DFT results

gaseous OsO2⁺ (cation of: osmium dioxide) was studied in ωB97M-V//ωB97X-D3(BJ) (remark: spin-contaminated), where its ground-state spin multiplicity equals 2.
Within DD-PBE0 on HSE06 geometries, Si-site Fe in sinoite (disilicon dinitride oxide) (charge 0, spin 2, about C1 symmetry, nucleus: Fe with 1 O at 1.77 Å and 3 N at 1.81 to 1.88 Å, part of the defect and with the most spin) is found to have a net spin on the atom (in its Voronoi cell) of 3.695 electrons.
Within r²SCAN+rVV10, an M-phase (P21/c) HfO2 (010) film with 6 layers of metal ions and vacuum on both sides (H2O uptake: 1 per 26 Å² per face) (remark: this method missed its lab check) is found to have a surface energy (mean of both faces, relative to the crystal and free H2O at 0 K) of 0.83 J/m² and an energy change from the bare film (per H2O taken up, negative if favorable) of -1.583 eV.
Mo on Ge's site in diamond-cubic Ge (space group Fd-3m) (net spin 2 μB at charge 0 and 1 μB at charge -1) was studied in DD-r²SCAN (remark: the spin is unsure; one charge would lose its carrier to a band; such values missed their lab check), where its emission width at 0 K (hole capture at charge -1) equals 0.09 eV.
Within HSE06-D3(BJ) on r²SCAN+rVV10 geometries, a bilayer of MoSSe (S-Mo-Se from the bottom) midway between AbA BaB and AbA CbC stacking (stacking sequence read from the bottom up, capital letters denote anions) (remark: not checked against measurements) is found to have an electrostatic potential step (vacuum above minus below) of 1498.9 mV.
Within transition-state theory on CCSD(T)//PBE0-D3(BJ), the gas-phase reaction SiCl3(O2CH) → SiHCl3 + CO2 (remark: not checked against measurements) is found to have a log10 of the high-pressure rate constant in s⁻¹ (200 °C) of -14.5, a log10 of the high-pressure rate constant in s⁻¹ (300 °C) of -9.7 and a log10 of the high-pressure rate constant in s⁻¹ (400 °C) of -6.3.
Within ωB97M-V without VV10//ωB97X-D3(BJ), gaseous Mo(CF3)Cl5 (name: pentachloro(trifluoromethyl)molybdenum) (remark: not checked against measurements) is found to have a mean static electronic polarizability of 21.4 Å³.
Within rev-vdW-DF2, gaseous Zr(C12H20N)(C7H7) (C12H20N has SMILES CC(C)(C)c1ccc(C(C)(C)C)[n-]1, C7H7 has SMILES C1=CC=C[CH-]C=C1) (from the crystal with space group P21/c, 4 formula units per primitive cell) is found to have a dipole moment of 2.27 D, a mean Zr-N bond length of 2.375 Å and a mean Zr-C bond length of 2.409 Å.
The reaction [C6H5N]H* + Ta(NMe2)5 → [C6H5N]Ta(NMe2)4* + HNMe2 (Ta(NMe2)5 = pentakis(dimethylamido)tantalum) at a full inhibitor layer of aniline (bound by aniline → C6H6N* + ½ H2; 1.9 per nm²), less one molecule per cell, on clean Ru(0001) (1.57 nm² supercell, gas pressure 10 Pa) was studied in transition-state theory on optB88-vdW//r²SCAN+rVV10 (remark: not checked against measurements; with estimated vibrations), where its log10 of the net rate per site in s⁻¹, ignoring competing reactions (150 °C) equals -4.5, its log10 of the net rate per site in s⁻¹, ignoring competing reactions (250 °C) equals -4.8 and its log10 of the net rate per site in s⁻¹, ignoring competing reactions (350 °C) equals -5.1.
the surface reaction CCCHCHCHCHCHO_ads → CCCHCHCHCHCO_ads + H_ads on single-crystal Cu(111) was studied in rev-vdW-DF2, where its C-H distance in the transition state (breaking bond) equals 1.80 Å, its magnitude of the transition state's imaginary frequency (rigid slab) equals 540 cm-1, its net Bader charge on the adsorbate in the transition state equals -0.99 e and its zero-point correction to the forward barrier equals -0.21 eV.
Within r²SCAN+rVV10, the band of the skeletal bend at CH bonded to two C and Hf (the lower in wavenumber of 2 such; 2 modes per cell) at the reacting site after the step O-Hf(C5H5)(NMe2)2* → O-HfH(C5H5)(NMe2)* + MeN=CH2 (earlier: HfCp(NMe2)3 binds at O-H and loses NMe2 as HNMe2) on α-cristobalite SiO2(101) surface with 4.9 single silanol groups per nm² (cell area 1.6 nm²) (remark: not checked against measurements; the product may have lower forms) is found to have an infrared intensity (per cell, field normal to the surface) of 0.2 km/mol.
The reaction O-H* + Ru(tmm)(CO)3 → O-Ru(CO)3(tmm·H)* (Ru(tmm)(CO)3 = tricarbonyl(trimethylenemethane)ruthenium) at a full inhibitor layer of ethanol (bound by EtOH + OH* → C2H5O* + H2O; 5.4 per nm²) on amorphous Al2O3 with 7.2 OH per nm² (1.11 nm² cell) was studied in ωB97M-V//r²SCAN+rVV10 (remark: not checked against measurements; from a constrained structure, not a true saddle; one patch of a glass that a learned potential made; the slab has a lower form), where its transition-state energy (relative to the separated reactants) equals 4.12 eV, its activation barrier (from the adsorbed state) equals 4.78 eV and its shift of the transition-state energy by the inhibitor (inhibited less uninhibited surface, each at its best site) equals 3.48 eV.
The etch step (*N)2SiF2 + HF(g) + H2O(g) → (*N)SiF3 + *NH + H2O(g) (HF breaking the Si-N back bond, with H2O as the proton's relay; once the site has reacted with 1 HF) on Si3N4 (amorphous, surface NH2: 4.3 nm⁻², surface NH: 4.3 nm⁻²) (1.16 nm² slab cell, reaction at the Si with starting bonds of 1.59 and 1.61 Å to F and 1.73 and 1.75 Å to N, of which the 1.73 Å one is cleaved) was studied in RPBE//r²SCAN+rVV10 (remark: not checked against measurements; a better way to the gas may need less; its edge-sharing tetrahedra may be unusually reactive; one patch of a glass that a learned potential made; one site of one small amorphous model; the surface is metastable, as it has a lower form), where its desorption energy of the gaseous product equals 0.20 eV.
the reaction of Si(OSiH3)(OH)2–OH (model compound for SiO2) with HF and the H3O⁺ ion that cleaves the Si–O linkage in water (3 additional explicit water molecules, 1 M preassociated etchant, associative pathway) was studied in r²SCAN-D4/SMD//B3LYP-D4 (remark: this method missed its lab check), where its Gibbs energy barrier at 25 °C (largest rise from the reactants or any minimum reached first) equals 59.5 kJ/mol and its log10 of the Eyring rate per bond in s⁻¹ (25 °C, 1 mol/L of preassociated etchant) equals 2.4.
Within DD-r²SCAN, Ga on Zn's site next to a vacancy of O in InGaZnO4 (space group P2/m) (with its cations ordered, on the O site with 3 In + 1 Zn neighbours at a mean 2.12 Å, net spin 1 μB at charge +2 and 0 μB at charge +1, in a metastable form at charge +1) (remark: one charge is never the lowest (negative U); the pair isn't bound at some charges; such values missed their lab check) is found to have a vertical emission energy if radiative (electron capture at charge +2) of 0.27 eV, a vertical photoionization energy (electron release from charge +1) of 2.93 eV, a vertical emission energy if radiative (hole capture at charge +1) of 1.15 eV and a vertical photoionization energy (hole release from charge +2) of 3.81 eV.
F in place of one Si atom 3.1 Å below the Si-terminated PtSi(011) surface (axes b < a < c) was studied in rev-vdW-DF2 (remark: this method missed its lab check on pure metals), where its substitution energy (F taken from gaseous HF minus ½ H2, Si returned to solid Si) equals 2.42 eV and its segregation energy (from the like site 5.1 Å deep, negative if this site is favored) equals 0.01 eV.
wurtzite-type AlN with zinc substituted on 8.33% and vanadium on 4.17% of the cation sites (fully relaxed, single Al42Zn4V2N48 SQS, single domain) was studied in hybrid DFT (HSE06) (remark: not checked against measurements), where its elastic constant C11 equals 380 GPa, its elastic constant C12 equals 138 GPa, its elastic constant C13 equals 111 GPa, its elastic constant C33 equals 356 GPa and its elastic constant C44 equals 112 GPa.
Within r²SCAN+rVV10, a Zr atom (bonded to 3 N and 5 C) of intact adsorbed ZrCp(NMe2)3 on bare RuAl(110) surface (adsorption density 1.00 nm⁻²) is found to have a shortest bond length Zr-N of 2.17 Å, a longest bond length Zr-N of 2.22 Å, a shortest bond length Zr-C of 2.59 Å, a longest bond length Zr-C of 2.69 Å and a height above the adsorbate-free surface's top heavy atom of 2.8 Å.
Within r²SCAN with spin–orbit coupling + Boltzmann transport, L12 Al3Lu (remark: the same calculation in r2SCAN missed its lab check) is found to have an electron mean free path at 295 K, as ρλ over the phonon-limited resistivity of 19.2 nm and a current-weighted electron mean free path at 295 K of 20.6 nm.
Within r²SCAN on HSE06 geometries, B on C's site next to B on C's site in 4H-SiC (space group P63mc) (4H polytype, charge -1, spin 1/2, on the quasi-cubic site of C and the quasi-cubic site of C, about Cs symmetry, nucleus: B with 4 Si at 1.92 to 1.96 Å, part of the defect and with the most spin, mean of 2 alike) is found to have a quadrupole coupling eQVzz/h of ¹¹B of 1.34 MHz and a net spin on the atom (in its Voronoi cell) of 0.227 electrons.
An In atom (neighbours O at 2.14, 2.15, 2.17, 2.24 and 2.27 Å; nearest metal Zn at 3.13 Å; 4.27 Å from the defect) at interstitial H (charge 0; as H on metal; nearest metals Zn at 1.7 Å, Ga at 3.0 Å, Zn at 3.4 Å, In at 3.4 Å and In at 3.5 Å) in amorphous In-Ga-Zn oxide (In:Ga:Zn = 2:1:2) was studied in HSE06 on r²SCAN geometries (remark: a learned potential made the glass; the structure isn't a minimum in HSE06; this method's Ga and In couplings were 30 to 70% too small in two measured radicals; the isotropic part lacks core polarization; this form is never the stable one in HSE06), where its isotropic ¹¹⁵In hyperfine coupling equals -17.9 MHz, its principal ¹¹⁵In hyperfine value (smallest in size) equals -15.4 MHz, its principal ¹¹⁵In hyperfine value (middle in size) equals -19.0 MHz and its principal ¹¹⁵In hyperfine value (largest in size) equals -19.5 MHz.
gaseous Cu2(C6H10)2(C2O4) (C6H10 has SMILES CCC#CCC, C2O4 has SMILES O=C([O-])C(=O)[O-]) (from the crystal with space group P21/c, 2 formula units per primitive cell) was studied in rev-vdW-DF2, where its dipole moment equals 0.18 D, its lowest harmonic wavenumber equals 18 cm-1, its mean Cu-O bond length equals 1.981 Å and its mean Cu-C bond length equals 1.932 Å.
An O-site vacancy paired with O-site C in bixbyite indium oxide (space group Ia-3) (charge +1, spin 1/2, about C1 symmetry, nucleus: C with 4 In at 2.11 to 2.45 Å, part of the defect and with the most spin) was studied in hybrid DFT (HSE06) (remark: this charge is never the stable one), where its isotropic ¹³C hyperfine coupling a equals 65.9 MHz, its axial ¹³C hyperfine coupling b (A∥ = a + 2b) equals 59.7 MHz, its net spin on the atom (in its Voronoi cell) equals 0.738 electrons, its net s spin on the atom (in its PAW sphere) equals 0.022 electrons and its net p spin on the atom (in its PAW sphere) equals 0.353 electrons.
w-Al0.417In0.583N with a 180° domain wall on (10-10) (IDB*-type inversion domain wall (zigzag), one random occupation of a 216-site cell) was studied in LDA on r²SCAN+rVV10 geometries (remark: not checked against measurements), where its wall energy equals 255 mJ/m².